First-principles data

Task: estimate the PBEsol ΔSCF on r2SCAN+rVV10 geometries result for a Si atom (in H7NSi3; bonded to 2 H and N, and to 2 W of the surface; Si-N 1.83 Å, Si-surface W 2.51 to 2.70 Å) of reacted trisilylamine (split into H8NSi3 (on W) and H (on W)) on bare W(110) (coverage 0.88 per nm²) (remark: its lab check passed, but had no case like this; other products may be lower).
Answer: silicon 2p3/2 electron binding energy below the Fermi level after calibration against a single experimental peak 100.15 eV

Q: What does PBEsol ΔSCF on r2SCAN+rVV10 geometries give for a surface Si atom (bonded to 2 Si and 2 Ti, and to N of the adsorbate; 0.2 Å above the adsorbate-free surface's top heavy atom) beside intact adsorbed N2 on pristine (001) facet of C54-type TiSi<sub>2</sub> (adsorbed at an areal density of 0.64/nm²) (remark: its lab check passed, but had no case like this; the thin slab distorts; the surface is metastable, as it has a lower form; a bond of the surface opens)?
A: The silicon 2p3/2 electron binding energy below the Fermi level after calibration against a single experimental peak is 99.72 eV and the Si 2p3/2 chemical shift referenced to the substrate's own Si 2p3/2 line is 0.56 eV.

Task: estimate the r2SCAN ΔSCF on r2SCAN+rVV10 geometries result for a surface Si atom (bonded to 4 Ni and Si, and to C of the adsorbate; 0.2 Å above the adsorbate-free surface's top heavy atom; one of 2 alike) beside intact adsorbed NiCp2 on clean (010) face of orthorhombic NiSi (Pnma, shortest axis b) (adsorbed at an areal density of 0.89/nm²) (remark: its lab check passed, but had no case like this; the thin slab distorts; the surface is metastable, as it has a lower form; partly dissociated, with a bond stretched by over 18%).
Answer: silicon 2p3/2 electron binding energy below the Fermi level after calibration against a single experimental peak 99.24 eV, Si 2p3/2 chemical shift referenced to the substrate's own Si 2p3/2 line -0.33 eV, Si 2p3/2 initial-state shift vs. the substrate line -0.40 eV and final-state contribution to the Si 2p3/2 core-level shift relative to the substrate peak 0.07 eV

Q: What does HSE06 ΔSCF on r2SCAN+rVV10 geometries give for a surface Si atom (bonded to 4 O, and to N of the adsorbate; 1.5 Å below the adsorbate-free surface's top heavy atom) beside intact adsorbed SiMe3(NMe2) on dehydrated a-SiO<sub>2</sub> (strained, exposed Si sites, 1.4 free OH nm⁻²) (adsorbed at an areal density of 0.69/nm²) (remark: its lab check passed, but had no case like this; one small patch, and a learned potential made the glass; the surface is metastable, as it has a lower form)?
A: The Si 2p3/2 core ionization energy (relative to the vacuum level of the surface with no adsorbate, calibrated using one experimental peak) is 109.06 eV and the Si 2p3/2 chemical shift referenced to the substrate's own Si 2p3/2 line is 0.21 eV.

Q: What does HSE06 ΔSCF on r2SCAN+rVV10 geometries give for a surface Si atom (bonded to H, Si and Ge, and to O of the adsorbate; level with the adsorbate-free surface's top heavy atom) beside reacted SOCl2 (split into ClOS (on Si) and Cl (on Ge)) on Si<sub>0.5</sub>Ge<sub>0.5</sub>(100)-(2×1) slab whose dimer atoms each carry one H (adsorbed at an areal density of 0.82/nm²) (remark: its lab check passed, but had no case like this; one random arrangement of the alloy; other products may be lower)?
A: The Si 2p3/2 core ionization energy (relative to the vacuum level of the surface with no adsorbate, calibrated using one experimental peak) is 104.99 eV and the Si 2p3/2 chemical shift referenced to the substrate's own Si 2p3/2 line is 0.99 eV.

Q: What does PBEsol ΔSCF on r2SCAN+rVV10 geometries give for a Si atom (in C3H9Si; bonded to 3 C, and to N of the surface) of reacted SiMe3(NMe2) (split into C3H9Si (on N) and C2H6N (on Ta)) on bare cubic TaN(100), distorted (coverage 0.65 per nm²) (remark: its lab check passed, but had no case like this; the thin slab distorts; the surface is metastable, as it has a lower form; the slab is probably too thin, so it may be 0.4 eV off; other products may be lower)?
A: The silicon 2p3/2 electron binding energy below the Fermi level after calibration against a single experimental peak is 101.29 eV.

Task: estimate the HSE06 ΔSCF on r2SCAN+rVV10 geometries result for a surface Si atom (bonded to 3 Si, and to Cl of the adsorbate; 0.3 Å below the adsorbate-free surface's top heavy atom; one of 2 alike) beside reacted MoOCl4 (split into Cl2MoO (on Si) and 2 × Cl (on Si)) on pristine p(2×2)-reconstructed Si(100) with buckled dimers (adsorbed at an areal density of 0.85/nm²) (remark: its lab check passed, but had no case like this; other products may be lower).
Answer: Si 2p3/2 core ionization energy (relative to the vacuum level of the surface with no adsorbate, calibrated using one experimental peak) 105.21 eV and Si 2p3/2 chemical shift referenced to the substrate's own Si 2p3/2 line 0.92 eV

Q: What does PBEsol ΔSCF on r2SCAN+rVV10 geometries give for a Si atom (bonded to 4 Cl, and to O of the surface) of intact adsorbed SiCl4 on bare (100) face of MgO (adsorbed at an areal density of 0.71/nm²) (remark: its lab check passed, but had no case like this; a bond of the surface opens)?
A: The Si 2p3/2 core ionization energy (relative to the vacuum level of the surface with no adsorbate, calibrated using one experimental peak) is 107.73 eV.

Q: What does r2SCAN ΔSCF on r2SCAN+rVV10 geometries give for a Si atom (bonded to 3 Cl and Si; one of 2 alike) of intact adsorbed Si2Cl6 on bare (110) face of RuAl (adsorbed at an areal density of 1.00/nm²) (remark: its lab check passed, but had no case like this; at best metastable, as a reacted form is lower)?
A: The silicon 2p3/2 electron binding energy below the Fermi level after calibration against a single experimental peak is 102.75 eV.

Q: What does RPBE ΔSCF on r2SCAN+rVV10 geometries give for a Si atom (in H3NSi3; bonded to H and N, and to 3 Rh of the surface; one of 3 alike) of reacted trisilylamine (split into H3NSi3 (on Rh) and 6 × H (on Rh)) on bare Rh(111) (coverage 1.01 per nm²) (remark: its lab check passed, but had no case like this; other products may be lower)?
A: The silicon 2p3/2 electron binding energy below the Fermi level after calibration against a single experimental peak is 99.68 eV.

Q: What does HSE06 ΔSCF on r2SCAN+rVV10 geometries give for a Si atom (in C3H9Si; bonded to 3 C, and to O of the surface) of the adsorbed product of the step O-H* + SiMe3(NMe2) → O-SiMe3* + HNMe2 on hydroxylated (010) surface of β-Ga<sub>2</sub>O<sub>3</sub> with OH densities of 5.8 nm⁻² (terminal) and 5.8 nm⁻² (bridging) (adsorbed at an areal density of 0.73/nm²) (remark: its lab check passed, but had no case like this; the product may have lower forms)?
A: The Si 2p3/2 core ionization energy (relative to the vacuum level of the surface with no adsorbate, calibrated using one experimental peak) is 105.48 eV.

Task: estimate the PBEsol ΔSCF on r2SCAN+rVV10 geometries result for a Si atom (bonded to N and 3 C) of intact adsorbed SiMe3(NMe2) on clean m-ZrO<sub>2</sub>(-111) (adsorbed at an areal density of 0.75/nm²) (remark: its lab check passed, but had no case like this).
Answer: Si 2p3/2 core ionization energy (relative to the vacuum level of the surface with no adsorbate, calibrated using one experimental peak) 106.08 eV

Task: estimate the HSE06 ΔSCF on r2SCAN+rVV10 geometries result for a surface Si atom (bonded to 3 N, and to Cl of the adsorbate; 0.3 Å below the adsorbate-free surface's top heavy atom) beside reacted BCl3 (split into BCl2 (on N and Si) and Cl (on Si)) on clean (0001) surface of β-Si<sub>3</sub>N<sub>4</sub> (adsorbed at an areal density of 0.67/nm²) (remark: its lab check passed, but had no case like this; the surface is metastable, as it has a lower form; other products may be lower).
Answer: Si 2p3/2 core ionization energy (relative to the vacuum level of the surface with no adsorbate, calibrated using one experimental peak) 107.40 eV and Si 2p3/2 chemical shift referenced to the substrate's own Si 2p3/2 line 0.59 eV

Q: What does PBEsol ΔSCF on r2SCAN+rVV10 geometries give for a Si atom (bonded to 4 F, and to N of the surface) of intact adsorbed SiF4 on bare TiN(100) (coverage 0.86 per nm²) (remark: its lab check passed, but had no case like this)?
A: The silicon 2p3/2 electron binding energy below the Fermi level after calibration against a single experimental peak is 103.74 eV.

Task: estimate the r2SCAN ΔSCF on r2SCAN+rVV10 geometries result for a surface Si atom (bonded to 3 Co and 3 Si, and to Cl of the adsorbate; 0.1 Å below the adsorbate-free surface's top heavy atom; one of 3 alike) beside intact adsorbed BCl3 on clean CoSi<sub>2</sub>(111) surface with Si–Co–Si trilayer termination (adsorbed at an areal density of 0.91/nm²) (remark: its lab check passed, but had no case like this; at best metastable, as a reacted form is lower).
Answer: silicon 2p3/2 electron binding energy below the Fermi level after calibration against a single experimental peak 99.52 eV, Si 2p3/2 chemical shift referenced to the substrate's own Si 2p3/2 line 0.13 eV, Si 2p3/2 initial-state shift vs. the substrate line 0.29 eV and final-state contribution to the Si 2p3/2 core-level shift relative to the substrate peak -0.16 eV

Q: What does r2SCAN ΔSCF on r2SCAN+rVV10 geometries give for a Si atom (bonded to 2 H and 2 Cl, and to O of the surface) of intact adsorbed SiH2Cl2 on amorphous InGaZnO<sub>4</sub> with a surface OH density of 6.9 nm⁻² (adsorbed at an areal density of 0.86/nm²) (remark: its lab check passed, but had no case like this; one small patch, and a learned potential made the glass; the surface is metastable, as it has a lower form; at best metastable, as a reacted form is lower)?
A: The Si 2p3/2 core ionization energy (relative to the vacuum level of the surface with no adsorbate, calibrated using one experimental peak) is 107.10 eV.

Task: estimate the RPBE ΔSCF on r2SCAN+rVV10 geometries result for a Si atom (in ClSi; bonded to Cl, and to 3 Cu of the surface) of reacted SiCl2 (split into ClSi (on Cu) and Cl (on Cu)) on clean Cu(111) surface (adsorbed at an areal density of 1.14/nm²) (remark: its lab check passed, but had no case like this; other products may be lower).
Answer: silicon 2p3/2 electron binding energy below the Fermi level after calibration against a single experimental peak 99.68 eV

Task: estimate the HSE06 ΔSCF on r2SCAN+rVV10 geometries result for a Si atom (in C4H12NSi; bonded to 2 H and N, and to O of the surface) of the adsorbed product of the step O-H* + SiH2(NHtBu)2 → O-SiH2(NHtBu)* + tBuNH2 on hydroxylated α-Al<sub>2</sub>O<sub>3</sub> (0001) facet with bridge-bonded OH at a surface concentration of 15.3/nm² (adsorbed at an areal density of 0.73/nm²) (remark: its lab check passed, but had no case like this; the product may have lower forms).
Answer: Si 2p3/2 core ionization energy (relative to the vacuum level of the surface with no adsorbate, calibrated using one experimental peak) 105.59 eV

Q: What does PBEsol ΔSCF on r2SCAN+rVV10 geometries give for a Si atom (in C3H9Si; bonded to 3 C, and to 3 Mo of the surface) of reacted SiMe3Cl (split into C3H9Si (on Mo) and Cl (on Mo)) on clean Mo(110) surface (adsorbed at an areal density of 0.89/nm²) (remark: its lab check passed, but had no case like this; other products may be lower)?
A: The silicon 2p3/2 electron binding energy below the Fermi level after calibration against a single experimental peak is 99.89 eV.